CuGaSTe in No. 9 | PET-MAD-S 1.6 (machine-learned potential) (remark: without LO-TO splitting) | highest zone-center phonon: 312 cm-1
LuCr₄C₄ in No. 87 | SevenNet-0 (machine-learned potential) (remark: without LO-TO splitting) | highest zone-center phonon: 678 cm-1
Cs₂HfClBr₅ in No. 107 | PET-OMat-S (machine-learned potential) (remark: without LO-TO splitting) | highest zone-center phonon: 279 cm-1
V8CrFe3 in C2/m | DFT-PBEsol (remark: without LO-TO splitting) | highest zone-center phonon: 344 cm-1